formula	system	functional	remark	charge state stable throughout the band gap of amorphous InGaZnO4 [e]
complex of one oxygen vacancy and 2 hydrogen atoms near the a-Al2O3/a-InGaZnO4 interface	at a depth of 2.0 Å in amorphous Al2O3 from interface 2	r²SCAN	one site in one model; shallow levels aren't counted; the passivant doesn't stay bonded at the defect; includes a wider rearrangement of the stack; its depth differs with its charge	4
an O vacancy with added 2 F near the interface of amorphous SiO2 on amorphous InGaZnO4 (model 2)	1.8 Å into the amorphous SiO2 from interface 2	HSE	one site in one model; shallow levels aren't counted	0.00
interstitial H atom in the vicinity of the a-HfO2/a-InGaZnO4 interface	0.5 Å from interface 1 in a-HfO2, bonded to 1 O for q = +1 and to 1 In + 1 Zn for q = -1	TASK	one site in one model; shallow levels aren't counted	1